Relaxed structures from a DFT study of a recoiling Sb atom in AlSb (F-43m); bonded to 4 Al, 144-atom cell at 0 K, 48° from pointing at a bonded neighbour, on a line that passes 1.8 Å from the Al atom 4.8 Å ahead

They can include metastable forms, forms that only their symmetry keeps from distorting, and reference structures, such as a clean host or a free molecule. Many lattices were held, and may come from another functional. Learned potentials proposed many of the starting structures, and made any amorphous part.

A supercell after a recoil (72 Al and 72 Sb atoms), relaxed in r2SCAN:
144
Lattice="12.3627 -9.272 -9.272 12.3627 -9.272 9.272 -12.3627 -9.272 9.272" pbc="T T T"
Al 12.501 -12.387 -6.061
Al 9.333 -9.401 -6.113
Sb 16.765 -13.63 -4.899
Sb 7.764 -10.934 -4.575
Sb 14.164 -11.064 -4.424
Al 12.496 -9.422 -3.154
Al 9.333 -12.488 -3.054
Al 6.198 -9.38 -3.063
Al 16.425 -13.002 -2.206
Sb 17.949 -15.295 -1.949
Sb 7.757 -14.052 -1.553
Sb 10.92 -10.935 -1.567
Sb 4.639 -4.722 -1.55
Sb 14.039 -14.064 -1.467
Sb 4.636 -10.934 -1.543
Sb 7.756 -7.822 -1.542
Al 9.338 -9.399 -0.057
Al 3.085 -15.565 0.018
Al 9.312 -15.553 0.028
Al 6.186 -12.52 -0.038
Al 12.501 -12.434 0.008
Al 3.079 -9.366 -0.025
Al 6.199 -6.262 -0.016
Al 3.1 -3.178 0.002
Al 0.042 -0.108 0.032
Al 15.258 -15.671 0.284
Sb 14.214 -10.818 1.29
Sb 7.773 -10.986 1.449
Sb 10.884 -13.982 1.535
Sb 1.543 -10.903 1.531
Sb -1.575 -7.85 1.534
Sb 4.641 -7.809 1.523
Sb 1.488 -4.715 1.508
Sb 1.561 -17.098 1.584
Sb 7.744 -17.1 1.575
Sb 20.124 -17.139 1.639
Sb 16.982 -14.086 1.587
Sb -1.517 -13.985 1.621
Sb 4.645 -14.022 1.553
Sb -1.466 -1.647 1.614
Sb 13.744 -17.217 1.756
Al 6.195 -9.465 2.945
Al -3.205 -12.428 3.012
Al 15.454 -12.439 3.035
Al 3.03 -6.263 3.021
Al 6.188 -15.566 3.12
Al 18.549 -15.577 3.143
Al 0.032 -15.546 3.135
Al 9.309 -12.465 3.073
Al 3.108 -12.438 3.07
Al -0.004 -9.366 3.08
Al -3.048 -6.273 3.118
Al 3.043 -18.675 3.178
Al 15.439 -18.707 3.178
Al 12.271 -15.553 3.201
Al 9.116 -18.677 3.259
Sb 7.967 -8.014 4.323
Sb 10.906 -10.887 4.546
Sb -4.633 -13.999 4.644
Sb 7.74 -13.986 4.629
Sb 13.907 -13.978 4.624
Sb 1.558 -13.945 4.63
Sb -1.601 -10.905 4.581
Sb 4.68 -10.901 4.629
Sb -4.629 -7.822 4.627
Sb 1.568 -7.822 4.64
Sb 13.87 -20.235 4.698
Sb -1.492 -17.111 4.677
Sb 4.631 -17.1 4.664
Sb 10.733 -17.118 4.721
Sb 16.99 -17.122 4.673
Sb -1.475 -4.728 4.65
Al 6.147 -6.263 4.842
Sb 7.435 -20.103 4.903
Al 9.175 -21.747 6.119
Al 3.109 -15.491 6.135
Al -0.052 -12.449 6.144
Al 15.448 -21.771 6.205
Al 12.311 -18.673 6.221
Al -3.066 -15.551 6.175
Al 9.191 -15.56 6.227
Al 15.439 -15.539 6.181
Al 6.208 -12.454 6.195
Al 12.358 -12.453 6.171
Al -6.186 -12.44 6.169
Al 3.047 -9.44 6.173
Al 9.356 -9.391 6.186
Al -3.077 -9.346 6.174
Al -6.172 -6.301 6.18
Al 0.073 -6.254 6.209
Al 5.632 -18.598 6.701
Sb 13.892 -23.296 7.748
Sb 10.735 -20.233 7.74
Sb 1.643 -17.097 7.657
Sb 13.878 -17.093 7.719
Sb -1.526 -14.009 7.723
Sb 4.66 -13.985 7.739
Sb 10.787 -13.997 7.712
Sb -4.627 -10.897 7.713
Sb 7.787 -10.925 7.735
Sb 13.916 -10.915 7.717
Sb -7.734 -7.81 7.713
Sb -1.51 -7.813 7.732
Sb 7.633 -17.09 7.765
Sb 1.474 -10.932 7.761
Sb 7.936 -23.191 8.048
Sb 4.312 -8.294 8.255
Al 3.612 -18.591 8.762
Al 5.861 -21.752 9.046
Al 0.104 -15.559 9.192
Al -6.164 -9.317 9.239
Al 12.339 -21.738 9.275
Al 9.179 -18.656 9.279
Al 12.314 -15.553 9.254
Al 6.224 -15.478 9.344
Al -3.088 -12.457 9.257
Al 3.094 -12.464 9.277
Al 9.343 -12.438 9.325
Al -0.089 -9.402 9.346
Al 9.394 -24.924 9.419
Al 6.29 -9.559 9.476
Sb 7.518 -20.206 10.703
Sb -1.419 -17.125 10.699
Sb 4.641 -17.07 10.769
Sb -4.637 -13.978 10.814
Sb 1.536 -13.991 10.817
Sb -7.748 -10.802 10.754
Sb 7.784 -13.957 10.872
Sb 4.636 -11.028 10.947
Sb -1.659 -10.921 10.914
Al 0.177 -18.667 12.206
Al -2.949 -15.549 12.19
Al 6.163 -18.601 12.339
Al 3.082 -15.562 12.332
Al -6.144 -12.274 12.269
Al -0.026 -12.463 12.369
Al 6.216 -12.516 12.475
Sb 4.635 -20.18 13.88
Sb 1.552 -17.102 13.889
Sb 4.622 -14.058 13.931
Sb -1.573 -14.022 13.899
Al 3.101 -18.645 15.441
Al 0.003 -15.553 15.442
Sb -1.502 -17.111 17.013
